First-principles data

* c-BN, substitutional Mn impurity at the B site, charge +2, spin 1, about Td symmetry, nucleus: B with 4 N at 1.55 to 1.56 Å, 5.13 Å from the atom with the most spin, mean of 12 alike: r2SCAN on HSE06 geometries CQ(¹¹B) 0.18 MHz, net unpaired spin inside the atomic Voronoi polyhedron 0.000 electrons